DFT results

When Co4Fe5Ni (1 0 1) [P4/m] (slab thickness = 10.3 Å) is calculated with PBEsol, the surface energy is 2.85 J/m2.

When Mo4TaW2 (0 1 0) [Cm] (slab thickness = 7.9 Å) is calculated with PBEsol, the density of states within about 0.2 eV of the Fermi level is 0.944 states/eV per atom.

When Tl2PdBr4 [P4/mmm] is calculated with r²SCAN, the theoretical widest gap near the Fermi level is 0.986 eV and the theoretical gap between filled and empty levels is 0.900 eV.

We ran PET-MAD-S 1.6 (machine-learned potential) on AsSc3Se2 [C2/m] and found that its lowest optical phonon at the zone centre (negative if imaginary) is 92.67 cm⁻¹.

We ran LDA on W5MoAl2 [P-4m2] and found that its density of states within about 0.4 eV of the Fermi level is 0.416 states/eV per atom.

We ran r²SCAN on the neutral tin vacancy (V_Sn) in Ir2SnU2 [P4/mbm] (30-atom simulation cell, with respect to the elemental phases) (remark: doubtful) and found that its formation energy is 2.40 eV.

We ran PBEsol on C3Hf2V2 (0 0 1) [C2/m] (slab thickness = 10.0 Å) and found that its magnetic moment is 0.16 μB/atom.

When BiIn2Te (0 0 1) [Cmcm] (slab thickness = 15.3 Å) is calculated with r²SCAN, the theoretical band gap is 0.00 eV.